* Tl$_3$CO$_3$F (No. 176): SG4 hole conductivity effective mass (directional harmonic mean) 2.092 m₀
* Cu$_2$Ag$_5$ (No. 12): HSE computed energy band gap 0.00 eV
* Sn$_2$GeSi$_7$ (No. 44): WC (remark: doubtful: it includes the strain energy of another functional's geometry) formation energy 0.09 eV/atom
* Rb3Tl2InO6 (C2/m): MACE-MPA-0 (machine-learned potential) minimum optical phonon frequency ω$_{min}$ at the Γ point (imaginary modes negative) 62.43 cm⁻¹